Computed values

monoclinic Gd2ICl5 in Pm by r2SCAN+rVV10 => nearest-neighbour bond length d(Gd–Cl) 2.74 Å, nearest-neighbour bond length d(Gd–I) 3.13 Å
tetragonal LaCuGa6 in P4/mmm by r²SCAN => incompressibility 83 GPa